DFT results

crystal; space group; functional; result
Pt13Zn3; Amm2; r2SCAN; "DOS(E_F) (with SOC) 0.90 per eV per atom; cohesion energy calculated with SO coupling 4.70 eV per atom"
Bi6GaO12; R-3; r2SCAN; "bismuth 6s density of states at the Fermi energy per eV per bismuth atom 0.38; bismuth 6p density of states at the Fermi energy per eV per bismuth atom 0.077; gallium 4s density of states at the Fermi energy per eV per gallium atom 0.003; gallium 4p density of states at the Fermi energy per eV per gallium atom 0.023; oxygen 2p density of states at the Fermi energy per eV per oxygen atom 0.63"
La2Pt3SnGe4; P-4m2; HSE06; theoretical band-gap energy 0.00 eV
VFe4AlSi2; R-3m; r2SCAN; average volume per atom 10.7 Å^3/atom
BaAg5Cd; I-4m2; r2SCAN; "unscreened Drude plasma energy 4.80 eV; minimum principal-axis bare plasma energy ħω_p,min 4.03 eV; first (lowest) plasmon energy 7.27 eV; plasmonic FOM (−Re ε/Im ε) at 633 nm 1.4; solar absorptance at zero transmittance 29 %; luminous transmittance T_lum for a 10 nm thin film 40 %"
C9H7BrN2O4; P21; r²SCAN+rVV10; theoretical direct gap E_g^dir 2.18 eV
MgIrPd2B; P4/mmm; r2SCAN; worst-axis ρ_0λ 94.0 ×10⁻¹⁶ Ω m²
Sn2SeS3; R-3m; r²SCAN+rVV10; "main component V_zz of the EFG tensor at Se -6.65 ×10²¹ V/m²; quadrupole asymmetry parameter for selenium 0.00; main component V_zz of the EFG tensor at S -5.45 ×10²¹ V/m²; quadrupole asymmetry parameter for sulfur 0.18; S quadrupolar coupling magnitude 9.15 MHz; max. NQR freq. (S) 4.60 MHz"
Mn4FeCo3; Immm; r2SCAN; "Mn 3d orbital occupancy per atom 5.7; Mn 3d-band center vs. E_F (occupied states) -2.79 eV; Fe 3d orbital occupancy per atom 6.6; Fe 3d-band center vs. E_F (occupied states) -3.10 eV; Co 3d orbital occupancy per atom 7.8; Co 3d-band center vs. E_F (occupied states) -2.18 eV"
Mg4PdPt2Au; R-3m; r2SCAN; density of states at the Fermi level 0.31 per eV per atom
Pd6PtGe; Cmmm; r2SCAN; average volume per atom 14.9 Å^3/atom
Li5UO5; C2/m; r²SCAN+U; size of the spin moment per uranium atom with spin-orbit interaction included 0.81 μ_B
Rh3SnB; I4/mcm; r2SCAN; average volume per atom 13.9 Å^3/atom
Sc12Co6Si; Im-3; r2SCAN; "plasma energy 1.31 eV; rms band velocity at the Fermi level 1.72 ×10⁵ m/s; ρ_0 × λ 52.5 ×10⁻¹⁶ Ω m²; spin polarization of the current 17 %"
YVPt6; P4/mmm; r2SCAN; "plasma energy 3.37 eV; rms band velocity at the Fermi level 3.44 ×10⁵ m/s; ρ_0 × λ 16.6 ×10⁻¹⁶ Ω m²; ħω_p,min 2.13 eV; highest plasma frequency ω_p in any direction 3.84 eV; ρλ along the most favorable axis 13.1 ×10⁻¹⁶ Ω m²"
MgIrSb; F-43m; r2SCAN; "interband part of Im ε(ω) at a photon energy of 0.5 eV 18; interband part of Im ε(ω) at a photon energy of 0.75 eV 21; interband part of Im ε(ω) at a photon energy of 1 eV 22; interband part of Im ε(ω) at a photon energy of 1.25 eV 11; interband part of Im ε(ω) at a photon energy of 1.5 eV 6.0; interband part of Im ε(ω) at a photon energy of 2 eV 8.4"